With GGA-PBEsol, we obtain for a (101̄0)-oriented slab of Zr-Au-In compound ZrAuIn (thickness: approx. 12 Å, indexing: ordered cell, substitution: Cu for outermost Au) a calculated bandgap of 0.00 eV.
With HSE, we obtain for Sn substituting for Al in Cr3Al (Pm-3n) (1 in 8) (remark: doubtful: it includes the strain energy of another functional's geometry) an energy of substitution of 1.53 eV.
With PET-OMat-S (machine-learned potential), we obtain for Au3Cu7 (C2/m) a polycrystalline shear modulus in the Voigt-Reuss-Hill approximation of 36.73 GPa, a Hill-averaged Young's modulus of 101.3 GPa, a ν (Hill average) of 0.380, a polycrystalline longitudinal elastic wave velocity vl of 3.886 km/s, a transverse wave speed cT in a polycrystalline solid of 1.712 km/s and a θD from the mean sound velocity of 240.3 K.
Calculations on Mg2Hg3Te3SSe (C2221) with HSE yield a calculated bandgap of 0.87 eV.
With r²SCAN, we obtain for Mg incorporated on the W sublattice in β-WO₃ (Pbcn) (site fraction 1/8) (remark: doubtful: the run may have ended in a false, metastable or unconverged electronic or spin state) a total spin magnetic moment of the cell of 2 μB and a largest single-site spin moment (m_max) of 1.436 μB.
Calculations on the (001) face of monoclinic NiSiO₃ (C2/c) (t_film = 4.9 Å) with HSE (remark: doubtful: the cells may differ in a second way, such as a distortion that only some of them made, so their differences needn't come from the stated change) yield a surface energy γ of 1.19 J m-2.
Calculations on monoclinic zirconium titanium nitride ZrTiN (C2/m) with r2SCAN-L yield a density of electronic states g(E) within roughly 0.2 eV on either side of the Fermi level of 0.820 states/eV per atom.
Calculations on Zr incorporated on the Sc sublattice in CsCl-type ScRu (site fraction 1/16) with PET-OMat-S (machine-learned potential) yield an energy of substitution of -0.61 eV.
Calculations on W incorporated on the Zr sublattice in tetragonal ZrNbSi₂As₂ (P4mm) (site fraction 1/4) with r²SCAN yield an energy of substitution of 2.01 eV.
With HISS, we obtain for the (101̄0) face of rhombohedral InSbTe₂ (R3̄m) (t_film = 7.7 Å) a valence band maximum below the vacuum level of 4.68 eV.
Calculations on Se incorporated on the N sublattice in hexagonal CuCNS (P6₃mc) (site fraction 1/8) with GGA-PBEsol yield an energy of substitution of 3.21 eV.
With vdW-DF2, we obtain for tetragonal La₃Ni₂N₃Sb₂ (I4/mmm) a density of electronic states g(E) within roughly 0.4 eV on either side of the Fermi level of 0.299 states/eV per atom.
Calculations on Zn incorporated on the Hg sublattice in trigonal HgGeSe (P3m1) (site fraction 1/9) with GGA-PBEsol yield an energy of substitution of 0.24 eV.
With GGA-PBEsol, we obtain for Ni incorporated on the Nb sublattice in rhombohedral KNbO₃ (R3m) (doped with 11.1% nickel) a unit cell dimension a of 5.596 Å, a c lattice constant of 6.854 Å, a mean dopant-site bond length (CN = 6) of 1.909 Å and a ΔV_atom/V_atom of -3.495 %.
Calculations on the (110) surface of CaYAuGe (F-43m) (7.5 Å film) with r²SCAN (remark: doubtful) yield a density of electronic states g(E) within roughly 0.2 eV on either side of the Fermi level of 0.215 states/eV per atom.
Calculations on tetragonal magnesium cobalt nickel nitride MgCoNi₂N (P4/mmm) with r²SCAN yield a calculated bandgap of 0.00 eV.
Calculations on the (100) face of tetragonal PbClI (P4/nmm) (t_film = 14.2 Å) with r2SCAN+rVV10 yield a calculated bandgap of 3.05 eV.
Calculations on the (101̄1) face of rhombohedral Nb-Cr compound Nb₆Cr₇ (R3̄m) (t_film = 4.2 Å) with HSE yield a density of electronic states g(E) within roughly 0.2 eV on either side of the Fermi level of 0.794 states/eV per atom.
With PET-OMat-S (machine-learned potential), we obtain for orthorhombic Ca-Au-Zn compound Ca₆AuZn₅ (Cmmm) a V/N of 24.9 A^3/atom.
Calculations on In incorporated on the Ga sublattice in tetragonal W-Rh-Ga compound W₂Rh₉Ga (P4/mmm) (site fraction 1/4) with r2SCAN+D3(BJ)-ATM yield a density of electronic states g(E) within roughly 0.4 eV on either side of the Fermi level of 0.640 states/eV per atom.
With GFN1-xTB (tight binding), we obtain for Ga8AlInAs2P8 (C2) a V/N of 22.8 A^3/atom.
With r²SCAN, we obtain for tetragonal hafnium titanium nitride Hf₃TiN₄ (P4/mmm) a density of electronic states g(E) within roughly 0.4 eV on either side of the Fermi level of 0.354 states/eV per atom.
Calculations on the (101) face of tetragonal Mg-Au-Ag compound Mg₂Au₂Ag (P4/mbm) (t_film = 11.9 Å) with GGA-PBEsol yield a workfunction of 3.84 eV.
With GGA-PBEsol, we obtain for O substituting for N (next to 1 Al and 5 Sc) in YSc3Al2N6 (Cm) (4.17% O) a calculated largest energy gap near the Fermi level of 0.488 eV and a calculated occupied-unoccupied gap of 0.000 eV.